Computed values

Within PBE0-D3(BJ), the gas-phase reaction Zr(nBu)(NMe2)3 → ZrH(NMe2)3 + C4H8 (C4H8: 1-butene) is found to have an imaginary frequency of the transition state (absolute value) of 272 cm-1, a RTS(C-H) for bond breaking of 1.840 Å, a RTS(Zr-C) for bond breaking of 2.591 Å and a forming Zr-H bond length in the transition state of 1.916 Å.
the gas-phase reaction Ge(NEt2)2 → Ge(NHEt)(NEt2) + C2H4 was studied in PBE0-D3(BJ), where its imaginary frequency of the transition state (absolute value) equals 1014 cm-1, its RTS(C-H) for bond breaking equals 1.706 Å, its RTS(N-C) for bond breaking equals 1.527 Å and its forming N-H bond length in the transition state equals 1.151 Å.
Within PBE0-D3(BJ), the gas-phase reaction HfCl3(StBu) → HfCl3(SH) + Me2C=CH2 is found to have an imaginary frequency of the transition state (absolute value) of 536 cm-1, a RTS(C-H) for bond breaking of 1.161 Å, a RTS(S-C) for bond breaking of 3.078 Å and a forming S-H bond length in the transition state of 2.152 Å.
the gas-phase reaction PEt3 → PHEt2 + C2H4 was studied in PBE0-D3(BJ), where its imaginary frequency of the transition state (absolute value) equals 1259 cm-1, its RTS(C-H) for bond breaking equals 1.692 Å, its RTS(P-C) for bond breaking equals 2.143 Å and its forming P-H bond length in the transition state equals 1.561 Å.
the gas-phase reaction Mo(OMe)5 → MoH(OMe)4 + HCHO was studied in PBE0-D3(BJ), where its imaginary frequency of the transition state (absolute value) equals 293 cm-1, its RTS(C-H) for bond breaking equals 2.156 Å, its RTS(Mo-O) for bond breaking equals 2.361 Å and its forming Mo-H bond length in the transition state equals 1.741 Å.
Within PBE0-D3(BJ), the gas-phase reaction Mo(OEt)5 → MoH(OEt)4 + MeCHO is found to have an imaginary frequency of the transition state (absolute value) of 124 cm-1, a RTS(C-H) for bond breaking of 2.029 Å, a RTS(Mo-O) for bond breaking of 2.511 Å and a forming Mo-H bond length in the transition state of 1.739 Å.
Within PBE0-D3(BJ), the gas-phase reaction SnH3(nPr) → SnH2 + C3H8 is found to have an imaginary frequency of the transition state (absolute value) of 1102 cm-1, a RTS(Sn-H) for bond breaking of 1.699 Å, a RTS(Sn-C) for bond breaking of 2.512 Å and a forming C-H bond length in the transition state of 1.808 Å.
Within PBE0-D3(BJ), the gas-phase reaction NbO(NMe2)3 → Nb(O)H(NMe2)2 + MeN=CH2 is found to have an imaginary frequency of the transition state (absolute value) of 156 cm-1, a RTS(C-H) for bond breaking of 1.886 Å, a RTS(Nb-N) for bond breaking of 2.421 Å and a forming Nb-H bond length in the transition state of 1.851 Å.
the gas-phase reaction AlH2(dmap) → AlH2(CH3N(CH2)CH3) + CH3CHO (dmap: 1-dimethylamino-2-propoxide) was studied in PBE0-D3(BJ), where its imaginary frequency of the transition state (magnitude) equals 140 cm-1, its r‡(C–C), breaking bond equals 2.563 Å, its r(Al···O) of the scissile bond in the transition structure equals 2.043 Å and its Al-C bond length in the transition state (forming bond) equals 2.039 Å.
Within PBE0-D3(BJ), the gas-phase reaction SiH2(NEt2)2 + HF → SiH2F(NEt2) + HNEt2 is found to have an imaginary frequency of the transition state (absolute value) of 420 cm-1, a RTS(F-H) for bond breaking of 1.273 Å, a RTS(Si-N) for bond breaking of 1.861 Å, a forming N-H bond length in the transition state of 1.158 Å and a forming Si-F bond length in the transition state of 2.300 Å.
Within PBE0-D3(BJ), the gas-phase reaction Ge(NMe2)4 → GeH(NMe2)3 + MeN=CH2 is found to have an imaginary frequency of the transition state (absolute value) of 768 cm-1, a RTS(C-H) for bond breaking of 1.871 Å, a RTS(Ge-N) for bond breaking of 2.090 Å and a forming Ge-H bond length in the transition state of 1.811 Å.
Within PBE0-D3(BJ), the gas-phase reaction Sc(Me-amd)3 → Sc(CH3NC(CH3)NCH2)(Me-amd) + HMe-amd (HMe-amd: N,N'-dimethylacetamidine, Me-amd: N,N'-dimethylacetamidinate) (remark: a bond opens before this saddle, over an unknown barrier) is found to have an imaginary frequency of the transition state (magnitude) of 837 cm-1, a r(C···H) of the scissile bond in the transition structure of 1.593 Å, a r(Sc···N) of the scissile bond in the transition structure of 3.115 Å and a N-H bond length in the transition state (forming bond) of 1.20 Å.
Within PBE0-D3(BJ), the gas-phase reaction MoCl4(PMe3)2 + SiH4 → MoHCl3(PMe3)2 + SiH3Cl is found to have an imaginary frequency of the transition state (absolute value) of 142 cm-1, a RTS(Si-H) for bond breaking of 1.574 Å, a RTS(Mo-Cl) for bond breaking of 3.245 Å, a forming Mo-H bond length in the transition state of 1.855 Å and a forming Cl-Si bond length in the transition state of 2.735 Å.
the gas-phase reaction Nb(OtBu)5 + H2O → Nb(OH)(OtBu)4 + tBuOH was studied in PBE0-D3(BJ), where its imaginary frequency of the transition state (absolute value) equals 885 cm-1, its RTS(O-H) for bond breaking equals 1.229 Å, its RTS(Nb-O) for bond breaking equals 2.171 Å, its forming O-H bond length in the transition state equals 1.188 Å and its forming Nb-O bond length in the transition state equals 2.221 Å.
the gas-phase reaction Ta(NtBu)(NEt2)3 + NH3 → Ta(NtBu)(NH2)(NEt2)2 + HNEt2 was studied in PBE0-D3(BJ), where its imaginary frequency of the transition state (absolute value) equals 1287 cm-1, its RTS(N-H) for bond breaking equals 1.281 Å, its RTS(Ta-N) for bond breaking equals 2.290 Å, its forming N-H bond length in the transition state equals 1.305 Å and its forming Ta-N bond length in the transition state equals 2.268 Å.
the gas-phase reaction SbH2(OMe) → SbH + MeOH was studied in PBE0-D3(BJ), where its imaginary frequency of the transition state (absolute value) equals 1496 cm-1, its RTS(Sb-H) for bond breaking equals 1.815 Å, its RTS(Sb-O) for bond breaking equals 2.171 Å and its forming O-H bond length in the transition state equals 1.355 Å.